formula, space group, system, method, DOS within ~0.4 eV of EF [states/eV per atom], E_strained − E_unstrained [meV per atom], "uniaxial stress (+ tensile, − compressive) [GPa]"
CoCuSb₆, Pmn2₁, under uniaxial strain of +3% in the [010] direction, LDA, 0.512, 4.010, 1.705